Computed values

Formula  Case  Method  Remark  Result
bare cubic TaN(100), distorted  reaction H2 → H* + H* (with one H going to the surface's N), supercell area of 1.54 nm²  optB88-vdW//r²SCAN+rVV10  not checked against measurements; a structure isn't fully relaxed; its electronic state is in doubt; the ideal slab's distortion is peculiar to this cell  ΔE_rxn (separated reactants → adsorbed products) -0.34 eV
reaction Ti(N(CH3)2)2(CH3)Cl* → Ti(N(CH3)2)2Cl* + CH3* on Al-terminated Al3Ti(110)  -  RPBE//rev-vdW-DF2  this method puts whole depositions too far uphill  reaction energy for separately adsorbed reactants and products -0.48 eV
splitting of surface-bound CH3CH2OH into surface-bound CH3CHOH and one H adatom on Ru(0001) with C6H5C2H5 preadsorbed at an areal density of 1.3 nm⁻²  1.59 nm² cell, PhEt: ethylbenzene  r²SCAN+rVV10//rev-vdW-DF2  not checked against measurements  reaction energy for separately adsorbed reactants and products -0.21 eV
hydrogen-covered (0001) face of 4H-SiC with bilayer-high surface steps  reaction H* + H* → H2(g) (recombinative desorption) at an atom of a step's edge and a top atom bonded to it (C-H and Si-H), surface supercell of 2.62 nm²  RPBE//r²SCAN+rVV10  not checked against measurements  reaction energy ΔE_r to the isolated products 2.64 eV; ΔE_rxn (adsorbed products, before desorption) 2.69 eV; energy of desorption of the gaseous product -0.06 eV
Cl-capped silicon (100)-(2×1) surface, one Cl on each atom of the dimers  reaction Cl* + Ge2H6 → H* + GeH2(GeH3)Cl, supercell area of 1.18 nm²  ωB97M-V//r²SCAN+rVV10  not checked against measurements  ΔE_rxn (separated reactants → adsorbed products) -0.06 eV; overall energy change of reaction from isolated reactants to isolated products 0.22 eV; energy required to desorb the gaseous product 0.29 eV
amorphous Si2N2O with surface coverages of 1.7 nm⁻² for NH2, 3.4 nm⁻² for OH and 3.4 nm⁻² for NH  reaction O-H* + SiH3Cl → O-SiH3* + HCl, supercell area of 1.18 nm²  optB88-vdW//r²SCAN+rVV10  not checked against measurements; its edge-sharing tetrahedra may be unusually reactive; one patch of a glass that a learned potential made; the slab has a lower form  ΔE_rxn (separated reactants → adsorbed products) -0.45 eV; overall energy change of reaction from isolated reactants to isolated products -0.29 eV; energy required to desorb the gaseous product 0.16 eV
clean TiN(100) surface  reaction Mo(cht)(CO)3 → Mo(cht)(CO)2* + CO* (Mo(cht)(CO)3 = tricarbonyl(cycloheptatriene)molybdenum), supercell area of 1.16 nm²  rev-vdW-DF2//r²SCAN+rVV10  not checked against measurements  ΔE_r for forming the adsorbed products from the non-interacting reactants, with the surface annealed -2.12 eV
dissociation of adsorbed MoO2Cl2 into adsorbed MoO2Cl and Cl on Mo(110)  -  optB88-vdW//rev-vdW-DF2  this method puts whole depositions too far uphill  reaction energy for separately adsorbed reactants and products -0.40 eV
amorphous SiC:H dielectric whose H atomic fraction is 42% (represented by Si40C44H60)  reaction Si-H + H2 → Si-H + H2 of one molecule with one Si-H bond, one typical 1.48 Å bond, first coordination shell of the target Si: 1 × H at 1.48 Å and 3 × C at 1.84, 1.88, 1.95 Å, leaving H 1-fold coordinated by Si  r²SCAN on r²SCAN+rVV10 geometries  the same calculation in r2SCAN+rVV10 missed its lab check on reaction energies; the glass is a bond-switching model; an exchange, so it measures only a rearrangement of the glass  ΔE_r (free gas + empty glass → reacted glass + free gaseous byproduct, < 0 if favorable) 0.00 eV
m-ZrO2(-111) surface hydroxylated with 4.5 bridge-bonded OH per nm²  reaction O-H* + (O)2Zr(C5H5)(NMe2)* → (O)3Zr(C5H5)* + HNMe2 (later ligand exchange; following O-H* + ZrCp(NMe2)3 → O-Zr(C5H5)(NMe2)2* + HNMe2 and then O-H* + O-Zr(C5H5)(NMe2)2* → (O)2Zr(C5H5)(NMe2)* + HNMe2; the grafted Zr is bonded to three O of the surface), surface supercell of 1.33 nm²  RPBE//r²SCAN+rVV10  not checked against measurements  reaction energy ΔE_r to the isolated products -0.20 eV; ΔE_rxn (adsorbed products, before desorption) 0.09 eV; energy of desorption of the gaseous product -0.29 eV
the reaction SiBr3CH3* → SiBr2CH3* + Br* on Si-terminated C54-TiSi2(111)  -  RPBE//rev-vdW-DF2  not checked against measurements  reaction energy for separately adsorbed reactants and products -0.29 eV
W(110) with a terrace Br density of 3.5 per nm²  etch step *WBr2 + *Br → WBr3(g) (the W is an adatom, and takes Br from the terrace), cell area 1.13 nm²  RPBE//r²SCAN+rVV10  not checked against measurements  surface reaction energy before product desorption 0.57 eV